Calculated properties

Q: What does HSE give for Er on Si's site in 4H-SiC (P63mc) (4H polytype, quasi-cubic (k) Si site, charge -1) (remark: from a small supercell, whose images affect the defect strongly)?
A: The d_Er–C (3 nearest C) is 2.17 angstrom, the longitudinal force constant ΦL(Er–C) for the 3 C atoms nearest to Er is 14.0 eV/Å², the Er–C distance (4th nearest C atom) is 2.21 angstrom and the Er–C stretching force constant for the 4th nearest C atom is 11.9 eV/Å².